crystal  space group  case  theory  remark  magnetic moment [Bohr magnetons per atom]
Hf2VS5Te  P3m1  -  DFT-r2SCAN  -  0.13
FeRhAl2  P4/mmm  on the lattice of FeCoAl2  DFT-r2SCAN  -  0.07
cubic KMnCl3  -  under biaxial strain of -3% in the (111) plane, other dimensions fixed  DFT-HSE06  -  0.00
MnCr2O8  P-3  spins parallel  DFT-HSE06  -  0.27
Co2CuAl3  P3m1  -  TPSS  -  0.55
Ba2CoB2O6  No. 166  biaxial ε_∥ = +2.4%, (0001) plane  DFT-r2SCAN  -  0.27
Fe6ZnSi  No. 166  -  DFT (LDA)  -  1.49
TiBrI2  Ama2  +3% uniaxial strain along [010], other dimensions held  rVV10  doubtful: the k-mesh, or the interpolation on it, may be too coarse  0.04
BaCrSe3  Pm-3m  on the lattice of BaMoSe3  AM05  -  0.51
FeCo3Pt3  Cm  on the lattice of FeCo3Ni3  HISS  -  1.33
MnGa2Se4  I-4  +1% uniaxial strain along [001]  TPSS  -  0.71
HfFe2In  No. 123  -  DFT-PBEsol  -  0.25
Ba2DySbO6  No. 225  -  PBEsol+SOC  -  0.49
Co3Ag7  No. 12  -  DFT-PBEsol  -  0.51
MoCo2Al  No. 225  udud magnetic order  DFT-PBEsol  -  0.00
Cs2CrF2I4  No. 139  -  DFT-r2SCAN  -  0.28
Ca3FeNb2O9  No. 164  6 GPa  DFT-PBEsol  doubtful: the run may have ended in a false, metastable or unconverged electronic or spin state  0.27
DyNbO4  No. 15  -  SCAN+rVV10  -  0.83
Fe3Pt2Co5  No. 123  -  DFT-PBEsol  -  1.75
CuAu-type RhMn  -  at the lattice parameters of PtMn  MS2  -  0.00
C16H24Br4CuN2  No. 5  -  DFT (LDA)  -  0.02
Mg2Sc3MnS8  No. 166  1 GPa  rMS-RPBEl  -  0.29
C15 ZrMn2  Fd-3m  -  DFT-PBEsol  doubtful  0.46
RuPtAgAl  F-43m  -  LDA (VWN)  -  0.13